According to r²SCAN+rVV10, KSrRhH₆ (F4̄3m, #216) has a net spin moment of 0.0 Bohr magnetons per atom.

According to DFT-r2SCAN, SrZrV₂O₈ (I4̄, #82) has a bulk modulus B_0 of 151 GPa.

According to DFT-r2SCAN, BeB2S4 (I-4) has a theoretical V(dE_g/dV) of 1.87 eV, a band gap pressure coefficient of -19.4 meV per GPa and a theoretical change in the minimum direct gap per unit volumetric strain of 1.87 eV.

At the r²SCANh level, K₂YScO₄ (C2/m, #12) shows a volume of 15 Å³/atom.

At the GW (G₀W₀@r²SCAN) level, NaCaSb (Pnma, #62) shows a theoretical electronic band gap of 2.2 eV.

At the DFT-r2SCAN level, Nb₂Te (P4/nmm, #129) shows a phonon-limited electrical resistivity at 300 K in the lowest-resistivity direction of 132.34 μΩ-cm, a resistivity anisotropy ρ_max/ρ_min of 3.99, an electrical resistivity due to phonon scattering at 77 K, calculated with Ziman's formula and the r2SCAN functional of 31.79 μΩ-cm, a phonon-limited (1/ρ)(dρ/dT) at T = 300 K from r2SCAN of 0.35 % per K, a Drude relaxation time at 300 K (r2SCAN) of 5.0 fs and an unscreened plasma frequency ω_p from the r²SCAN functional of 2.35 eV.

According to DFT-r2SCAN, Al₄Si₉P₃ (P4̄m2, #115) has a net spin moment of 0.0 Bohr magnetons per atom.

At the r²SCAN with spin-orbit coupling level, bismuth(I) bromide (Pnma, #62) shows a signed inversion gap at the r2SCAN level (positive if normal, negative if inverted) of -0.36 eV.

At the DFT-r2SCAN level, hexagonal caesium magnesium chloride (P6₃/mmc, #194) shows a total (electronic + ionic) dielectric constant of 7.

According to DFT-r2SCAN, ordered Ba₀.₇₅Ca₀.₂₅TiO₃ (Cm, #8) has a theoretical smallest direct band-gap energy E_g,dir of 2.39 eV.

At the DFT-HSE06 level, BaPb₂I₆ (P3̄1m, #162) shows a theoretical smallest direct band-gap energy E_g,dir of 3.50 eV.

At the r²SCAN+rVV10 level, Cd(NO₃)Cl (Pna2₁, #33) shows an E_f of -0.8 eV atom⁻¹.

At the Boltzmann equation in r²SCAN level, Pb₂Sm₂O₇ (Fd3̄m, #227) (temperature: 300) shows an average lattice thermal conductivity at 300 K (r2SCAN) of 5.69 W/(m K), a κ_lat along the lowest-conductivity axis (T = 300 K, BTE, r²SCAN) of 5.69 W/(m K), a ratio of maximum to minimum directional lattice thermal conductivity at 300 K from the Boltzmann transport equation with the r2SCAN functional of 1.00, a r2SCAN average phonon linewidth-to-frequency ratio at 300 K of 3.9 % and a Wigner coherence term as a fraction of the total lattice thermal conductivity at 300 K (r2SCAN, Boltzmann transport) of 9 %.

At the DFT-PBEsol level, LaCu2Ga2 (I4/mmm) shows a theoretical electronic band gap of 0.0 eV.

According to DFT-r2SCAN, tantalum(IV) oxide (P2₁/c, #14) has an E_f of -2.9 eV atom⁻¹.

Measurements on LaCl3 (hexagonal, P63/m) find an electronic permittivity of 3.71 (single crystal, along c, IR reststrahlen reflection fit). According to DFT-r2SCAN, lanthanum trichloride (Pm3̄m, #221) has an ion-clamped dielectric constant of 3.84.